HSE06 on r2SCAN geometries run on amorphous multicomponent oxide with In, Ga and Zn cations in a mole ratio of 5:1:3, O atom (bonded to 3 In and 1 Zn; 3.83 Å from the defect) at interstitial H (charge +1; as a hydroxyl; nearest metals Zn at 2.4 Å, In at 2.7 Å, In at 2.9 Å, In at 2.9 Å and In at 2.9 Å) (remark: such values missed their lab check; a learned potential made the glass; includes a lasting rearrangement of the glass) finished: C_Q(¹⁷O) = 2.99 MHz
optB88-vdW//rev-vdW-DF2 run on CHOH* dissociation to CH* + OH* over the Ru/Si-terminated CsCl-type RuSi(110) slab (remark: not checked against measurements) finished: reaction energy with each species adsorbed separately = -0.67 eV
r2SCAN ΔSCF run on a-InGaZnO4 at a low density of 5.53 g/cm³, Ga atom (neighbours O at 1.83, 1.84 and 1.88 Å; H at 1.65 Å; nearest metal In at 3.02 Å; 1.65 Å from the defect) at an O vacancy holding one H (charge +1; as H on metal; the missing O was bonded to 2 In, 1 Ga and 1 Zn; nearest metals Ga at 1.8 Å, In at 2.2 Å, In at 2.6 Å, Zn at 3.6 Å and Zn at 3.7 Å) (remark: not checked against measurements; a learned potential made the glass; includes a lasting rearrangement of the glass; without the cell's charged background, about 0.2 eV higher per unit of positive charge) finished: Ga 2p XPS binding energy shift vs. the mean over Ga atoms in the defect-free film = -0.03 eV
optB86b-vdW on r2SCAN geometries run on titanium carbide (space group Fm-3m, No. 225), interstitial nickel diffusion (remark: not checked against measurements) finished: activation energy for migration in three dimensions = 1.42 eV, transition-state solution energy of Ni, highest saddle, vs. elemental bulk Ni = 6.46 eV
ωB97M-V//r2SCAN+rVV10 run on dried amorphous SiO2, with strained, exposed Si and 1.4 free OH per nm², reaction PH2(tBu) → PH(tBu)* + H* (opening one of the surface's Si-O bonds; PH2(tBu) = (tert-butyl)phosphine), 1.45 nm² cell (remark: r2SCAN+rVV10 missed its lab check on barriers; one patch of a glass that a learned potential made; the slab has a lower form) finished: ΔE‡ (from the adsorbed state) = 1.38 eV, ΔETS (vs. separated reactants) = 0.18 eV
r²SCAN run on HZO (space group Pc, No. 7), hydrogen–vacancy complex (H_i–V_Hf), polar orthorhombic phase, Hf and Zr in alternate (001) planes, charge -3, atom: O with 2 Zr at 2.04 to 2.16 Å and 1 Hf at 2.07 Å, 2.4 Å from the defect finished: ground-state partial charge on oxygen from Bader analysis = -1.30 e, O Bader charge variation ΔQ with respect to the perfect lattice = 0.04 e
LAK on r2SCAN geometries run on Y-doped β-Ga2O3 (C2/m, 4.17% of Ga sites substituted, 1.6×10²¹ cm⁻³), neutral dopant in a periodic supercell, site coordinated by 6 O, undoped r2SCAN lattice parameters, Cs site symmetry, without SOC (remark: not checked against measurements) finished: impurity scattering potential for electrons (rms matrix element times cell volume) at q = 0.67 Å⁻¹ and 1.21 eV from the conduction band edge = 43 eV Å³
HSE06 on r2SCAN+rVV10 geometries run on polar orthorhombic (Pca21) Hf0.5Zr0.5O2 with Ca on 6.25% of the cation sites and W on 6.25% of the cation sites, stress-free, one quasi-random Hf14Zr14Ca2W2O64 cell, lowest unconstrained path found for polarization reversal in 32 formula units finished: calculated bandgap energy (at the transition state) = 4.2 eV